First-principles data

r2SCAN+rVV10 with HSE06 band edges gives P42/mnm MgF2(100) on R-3m Sr2NI(10-14) an E_v(MgF2) - E_v(Sr2NI) of -6.00 eV and an E_c(MgF2) - E_c(Sr2NI) of 0.836 eV.
r2SCAN+rVV10 with HSE06 band edges gives a film of tetragonal TlInTe2(100) on cubic InP(111)B an E_v(TlInTe2) - E_v(InP) of 0.698 eV and an E_c(TlInTe2) - E_c(InP) of 0.229 eV.
r2SCAN+rVV10 with HSE06 band edges predicts that a film of B3 AlSb(110) on orthorhombic YAlO3(001) has an E_v(AlSb) - E_v(YAlO3) of 3.64 eV and an E_c(AlSb) - E_c(YAlO3) of -2.16 eV.
r2SCAN+rVV10 with HSE06 band edges gives a film of rhombohedral Ba2NF(0001) on zircon-type ZrSiO4(100) an E_v(Ba2NF) - E_v(ZrSiO4) of 4.65 eV and an E_c(Ba2NF) - E_c(ZrSiO4) of -0.00211 eV.
r2SCAN+rVV10 with HSE06 band edges predicts that Fm-3m LiF(100) on P4/nmm Bi2OS2(001) has an E_v(LiF) - E_v(Bi2OS2) of -4.07 eV and an E_c(LiF) - E_c(Bi2OS2) of 6.84 eV.
r2SCAN+rVV10 with HSE06 band edges gives a film of tetragonal InGaAs2(100) [zincblende (110)] on orthorhombic LaYO3(100), lattice match 2 an E_v(InGaAs2) - E_v(LaYO3) of 2.77 eV and an E_c(InGaAs2) - E_c(LaYO3) of -3.03 eV.
r2SCAN+rVV10 with HSE06 band edges gives a film of cuprite Cu2O(110) on cation-ordered rock-salt Li3NbO4(110) an E_v(Cu2O) - E_v(Li3NbO4) of 3.34 eV and an E_c(Cu2O) - E_c(Li3NbO4) of -0.192 eV.
r2SCAN+rVV10 with HSE06 band edges predicts that a film of cubic Ge(110) on rhombohedral LiRhO2(10-14) has an E_v(Ge) - E_v(LiRhO2) of 1.15 eV and an E_c(Ge) - E_c(LiRhO2) of -1.56 eV.
r2SCAN+rVV10 with HSE06 band edges gives a film of α-CaF2(111) on 4H-CdBr2(0001) [4H polytype] an E_v(CaF2) - E_v(CdBr2) of -1.29 eV and an E_c(CaF2) - E_c(CdBr2) of 4.31 eV.
r2SCAN+rVV10 with HSE06 band edges gives a film of TiO2(112) (I41/amd) on tetragonal SrMoO4(001) an E_v(TiO2) - E_v(SrMoO4) of 0.850 eV and an E_c(TiO2) - E_c(SrMoO4) of -0.740 eV.
r2SCAN+rVV10 with HSE06 band edges predicts that a film of orthorhombic SrV2O6(100) on cubic SrF2(111), lattice match 2 has an E_v(SrV2O6) - E_v(SrF2) of -0.599 eV and an E_c(SrV2O6) - E_c(SrF2) of -5.46 eV.
r2SCAN+rVV10 with HSE06 band edges gives a film of anticotunnite Cs2S(001) on cubic BaO(100) an E_v(Cs2S) - E_v(BaO) of 0.205 eV and an E_c(Cs2S) - E_c(BaO) of 0.196 eV.
r2SCAN+rVV10 with HSE06 band edges gives a film of tetragonal AuI(001) on hexagonal CdSe(10-10) an E_v(AuI) - E_v(CdSe) of 0.794 eV and an E_c(AuI) - E_c(CdSe) of 1.44 eV.
r2SCAN+rVV10 with HSE06 band edges predicts that a film of tetragonal AgAlS2(101) on cubic Ge(110) has an E_v(AgAlS2) - E_v(Ge) of -1.62 eV and an E_c(AgAlS2) - E_c(Ge) of 0.898 eV.
r2SCAN+rVV10 with HSE06 band edges predicts that a film of tetragonal BiOBr(001) on tetragonal SnO2(100) has an E_v(BiOBr) - E_v(SnO2) of 1.38 eV and an E_c(BiOBr) - E_c(SnO2) of 1.32 eV.
r2SCAN+rVV10 with HSE06 band edges gives a film of orthorhombic AlGaN2(100) [wurtzite (11-20)] on tetragonal ZnGa2S4(100) an E_v(AlGaN2) - E_v(ZnGa2S4) of 1.58 eV and an E_c(AlGaN2) - E_c(ZnGa2S4) of 2.39 eV.